First-principles data

When the Ba–Hf pair (neutral atoms, isolated) (lowest electronic state found, relative to the separate atoms) is calculated with scalar-relativistic Hartree-Fock (remark: not checked against measurements; lacks spin-orbit coupling, which matters here), the interaction energy ΔE_int at 1.1 Å is 211.6 eV, the interaction energy ΔE_int at 1.2 Å is 143.0 eV, the interaction energy ΔE_int at 1.3 Å is 97.79 eV, the interaction energy ΔE_int at 1.4 Å is 67.33 eV, the interaction energy ΔE_int at 1.5 Å is 46.63 eV and the interaction energy ΔE_int at 1.6 Å is 32.59 eV. We ran scalar-relativistic CCSD(T) on the Cr–Kr pair (neutral atoms, isolated) (lowest electronic state found, relative to the separate atoms) (remark: not checked against measurements) and found that its interaction energy ΔE_int at 0.4 Å is 2789.8 eV, its interaction energy ΔE_int at 0.45 Å is 1965.8 eV, its interaction energy ΔE_int at 0.5 Å is 1434.4 eV, its interaction energy ΔE_int at 0.6 Å is 825.8 eV, its interaction energy ΔE_int at 0.7 Å is 500.9 eV and its interaction energy ΔE_int at 0.8 Å is 309.1 eV. We ran scalar-relativistic MP2 on the Cd–Sb pair (neutral atoms, isolated) (lowest electronic state found, relative to the separate atoms) (remark: not checked against measurements) and found that its interaction energy ΔE_int at 2.6 Å is 0.319 eV and its interaction energy ΔE_int at 2.8 Å is 0.127 eV. When the Ti–W pair (neutral atoms, isolated) (lowest electronic state found, relative to the separate atoms) is calculated with scalar-relativistic LDA (remark: not checked against measurements), the interaction energy ΔE_int at 0.3 Å is 9109.8 eV, the interaction energy ΔE_int at 0.35 Å is 6071.6 eV, the interaction energy ΔE_int at 0.4 Å is 4142.0 eV, the interaction energy ΔE_int at 0.45 Å is 2885.7 eV, the interaction energy ΔE_int at 0.5 Å is 2061.7 eV and the interaction energy ΔE_int at 0.6 Å is 1120.8 eV. We ran scalar-relativistic r2SCAN on an isolated pair of neutral Ag and Re atoms (lowest electronic state found, relative to the separate atoms) (remark: not checked against measurements; lacks spin-orbit coupling, which matters here) and found that its interaction energy ΔE_int at 1.1 Å is 159.0 eV, its interaction energy ΔE_int at 1.2 Å is 101.0 eV, its interaction energy ΔE_int at 1.3 Å is 64.99 eV, its interaction energy ΔE_int at 1.4 Å is 42.27 eV, its interaction energy ΔE_int at 1.5 Å is 27.24 eV and its interaction energy ΔE_int at 1.6 Å is 17.53 eV. We ran scalar-relativistic CCSD(T) on the Xe–Ta pair (neutral atoms, isolated) (lowest electronic state found, relative to the separate atoms) (remark: not checked against measurements; lacks spin-orbit coupling, which matters here) and found that its interaction energy ΔE_int at 3.25 Å is 0.077 eV and its interaction energy ΔE_int at 3.5 Å is 0.017 eV. We ran scalar-relativistic Hartree-Fock on the Ba–Au pair (neutral atoms, isolated) (lowest electronic state found, relative to the separate atoms) (remark: not checked against measurements) and found that its interaction energy ΔE_int at 0.4 Å is 9211.1 eV, its interaction energy ΔE_int at 0.45 Å is 6455.4 eV, its interaction energy ΔE_int at 0.5 Å is 4681.1 eV, its interaction energy ΔE_int at 0.6 Å is 2614.8 eV, its interaction energy ΔE_int at 0.7 Å is 1515.5 eV and its interaction energy ΔE_int at 0.8 Å is 921.3 eV. When the Ga–Sb pair (neutral atoms, isolated) (lowest electronic state found, relative to the separate atoms) is calculated with scalar-relativistic r2SCAN (remark: not checked against measurements), the interaction energy ΔE_int at 0.7 Å is 750.7 eV, the interaction energy ΔE_int at 0.8 Å is 459.8 eV, the interaction energy ΔE_int at 0.9 Å is 280.0 eV, the interaction energy ΔE_int at 1 Å is 170.9 eV, the interaction energy ΔE_int at 1.1 Å is 105.9 eV and the interaction energy ΔE_int at 1.2 Å is 66.83 eV. We ran scalar-relativistic r2SCAN on the Ca–Zr pair (neutral atoms, isolated) (lowest electronic state found, relative to the separate atoms) (remark: not checked against measurements) and found that its interaction energy ΔE_int at 0.25 Å is 8556.0 eV, its interaction energy ΔE_int at 0.3 Å is 5643.7 eV, its interaction energy ΔE_int at 0.35 Å is 3931.0 eV, its interaction energy ΔE_int at 0.4 Å is 2715.8 eV, its interaction energy ΔE_int at 0.45 Å is 1932.6 eV and its interaction energy ΔE_int at 0.5 Å is 1422.0 eV. We ran scalar-relativistic Hartree-Fock on the Al–P pair (neutral atoms, isolated) (lowest electronic state found, relative to the separate atoms) (remark: not checked against measurements) and found that its interaction energy ΔE_int at 0.9 Å is 78.74 eV, its interaction energy ΔE_int at 1 Å is 54.26 eV, its interaction energy ΔE_int at 1.1 Å is 38.11 eV, its interaction energy ΔE_int at 1.2 Å is 26.76 eV, its interaction energy ΔE_int at 1.3 Å is 18.46 eV and its interaction energy ΔE_int at 1.4 Å is 12.34 eV. When an isolated S⁰–S⁰ atom pair (lowest electronic state found, relative to the separate atoms) is calculated with scalar-relativistic r2SCAN (remark: not checked against measurements), the interaction energy ΔE_int at 0.45 Å is 872.6 eV, the interaction energy ΔE_int at 0.5 Å is 646.5 eV, the interaction energy ΔE_int at 0.6 Å is 380.6 eV, the interaction energy ΔE_int at 0.7 Å is 241.9 eV, the interaction energy ΔE_int at 0.8 Å is 161.7 eV and the interaction energy ΔE_int at 0.9 Å is 108.0 eV. We ran scalar-relativistic LDA on the B–Sn pair (neutral atoms, isolated) (lowest electronic state found, relative to the separate atoms) (remark: not checked against measurements) and found that its interaction energy ΔE_int at 1.5 Å is 2.493 eV, its interaction energy ΔE_int at 1.6 Å is 0.204 eV, its interaction energy ΔE_int at 1.8 Å is -2.216 eV and its interaction energy ΔE_int at 2 Å is -3.357 eV. We ran scalar-relativistic LDA on the Co–Rh pair (neutral atoms, isolated) (lowest electronic state found, relative to the separate atoms) (remark: not checked against measurements) and found that its interaction energy ΔE_int at 1.3 Å is 19.13 eV, its interaction energy ΔE_int at 1.4 Å is 9.144 eV, its interaction energy ΔE_int at 1.5 Å is 3.159 eV, its interaction energy ΔE_int at 1.6 Å is -0.341 eV, its interaction energy ΔE_int at 1.8 Å is -3.904 eV and its interaction energy ΔE_int at 2 Å is -4.812 eV. We ran scalar-relativistic ωB97M-V on an isolated pair of neutral S and Rb atoms (lowest electronic state found, relative to the separate atoms) (remark: not checked against measurements) and found that its interaction energy ΔE_int at 1.8 Å is 4.238 eV, its interaction energy ΔE_int at 2 Å is 0.690 eV, its interaction energy ΔE_int at 2.2 Å is -1.210 eV and its interaction energy ΔE_int at 2.4 Å is -2.162 eV. When the Co–I pair (neutral atoms, isolated) (lowest electronic state found, relative to the separate atoms) is calculated with scalar-relativistic ωB97M-V (remark: not checked against measurements), the interaction energy ΔE_int at 0.7 Å is 667.3 eV, the interaction energy ΔE_int at 0.8 Å is 411.5 eV, the interaction energy ΔE_int at 0.9 Å is 257.1 eV, the interaction energy ΔE_int at 1 Å is 158.5 eV, the interaction energy ΔE_int at 1.1 Å is 99.09 eV and the interaction energy ΔE_int at 1.2 Å is 64.20 eV. We ran scalar-relativistic Hartree-Fock on the He–Kr pair (neutral atoms, isolated) (lowest electronic state found, relative to the separate atoms) (remark: the same calculation in r2SCAN missed its lab check on noble gases' repulsion below 80 eV) and found that its interaction energy ΔE_int at 0.7 Å is 73.91 eV, its interaction energy ΔE_int at 0.8 Å is 49.35 eV, its interaction energy ΔE_int at 0.9 Å is 35.19 eV, its interaction energy ΔE_int at 1 Å is 26.24 eV, its interaction energy ΔE_int at 1.1 Å is 19.59 eV and its interaction energy ΔE_int at 1.2 Å is 14.62 eV.